Simulation summary

## CuPd2In3 (P-3m1)
r²SCAN results
density: 10.00 g/cm³
mean distance to the nearest neighbour: 2.805 Å
lattice constant a: 4.596 Å
lattice constant c: 5.637 Å
mean distance from the Cu site to its 8 nearest neighbours: 2.811 Å

## orthorhombic ordered Cs0.5Rb0.5LiHgTe2 (Cmm2, orthorhombic)
HSE06 results
calculated smallest direct gap: 2.433 eV

## monoclinic AuAg2RbS2 (C2/m, monoclinic)
LDA results
calculated smallest direct gap: 1.893 eV

## orthorhombic ZrSi2C3 (Imm2, orthorhombic)
PET-OMat-S (machine-learned potential) results
energy of formation: -0.07 eV per atom

## monoclinic Mg2Ge2PBiAs2 (C2, monoclinic)
PBEsol results
longitudinal speed of sound in a polycrystal: 4.105 km/s
transverse speed of sound in a polycrystal: 2.121 km/s
elastic Debye temperature: 239.2 K

## delafossite AgAlO2 (R-3m), +1.6% biaxial strain in the (10-10) plane
PBEsol results
energy relative to the unstrained cell: 7.148 meV/atom
mean in-plane stress, positive in tension: 6.314 GPa

## trigonal Rb3BrI2 (P-3m1, trigonal), in the unit cell of K3BrI2
HSE06 results
mean distance to the nearest neighbour: 3.467 Å
mean distance from the Rb site to its 6 nearest neighbours: 3.495 Å

## orthorhombic GaPt2Ca2 (Immm, orthorhombic), in the unit cell of Ca2Pt2Sn
r²SCAN results
remark: without LO-TO splitting
top optical phonon: 199 cm⁻¹